Computed values

Sr2MnAlF9 [P2_1] / DFT-r2SCAN / highest spin magnetic moment among all atomic sites 4.590 μB
lithium hexafluorophosphate [R-3], (0001) in-plane biaxial strain of +2% / DFT-PBEsol / V/N 11 Å³ per atom